First-principles data

Compound  Symmetry  Functional  Smallest first-neighbour distance of indium [angstrom]  Distance from In to its farthest first-shell neighbor [angstrom]
In₃Al₂Sb₃As₂  Cm, monoclinic  HSE  2.647  2.823